hydrogen-terminated silicon (111) surface with one H on each topmost atom, recoil ejection of H from the surface, PKA: outermost H, H-Si bonds to the surface: 1, recoil energy 4.932 eV at polar angle 50° from the outward normal, random unblocked azimuth, 1.15 nm² cell, 0 K, single MD trajectory | r²SCAN molecular dynamics | magnetic moment within the H's atomic spheres (at 3.13 fs) 0.00 μB | magnetic moment within the H's atomic spheres (at 8.26 fs) 0.33 μB | magnetic moment within the H's atomic spheres (at 16.69 fs) 0.36 μB | magnetic moment within the H's atomic spheres (at 27.03 fs) 0.38 μB | magnetic moment within the H's atomic spheres (at 38.65 fs) 0.38 μB | magnetic moment within the H's atomic spheres (at 50.87 fs) 0.38 μB